Simulation summary

At the r²SCAN level, MnPt₂Au (space group P4/mmm) (remark: the magnetic order is undecided) shows a largest atomic magnetic moment of 4.18 μ_B, a Js of 0.84 T, an absolute DOS spin polarization at EF of 3 % and an energy advantage of parallel spin alignment over the best alternative arrangement of 3 meV per magnetic atom.